r2SCAN predicts that oxygen vacancy (V_O) close to the interface between amorphous La$_2$O$_3$ and amorphous SiO$_2$ (5.9 Å into the amorphous SiO2 from interface 1, total charge 0, reaction: Si-Si + H2O → Si-OH + H-Si) (remark: one path at one site in one model; not checked against measurements) has a forward barrier of 1.12 eV, a reverse barrier of 2.37 eV and a reaction energy (final less initial state) of -1.24 eV. r2SCAN predicts that a Ga dangling bond (backed by three N) near the interface of Al2SiO5 on GaN(0001) (0.9 Å into the GaN from interface 1, the Ga face, (0001), of GaN against Al2SiO5, total charge 0, reaction: Ga-H → bare Ga + H on a nearby anion) (remark: one path at one site in one model; not checked against measurements) has a forward barrier of 2.05 eV.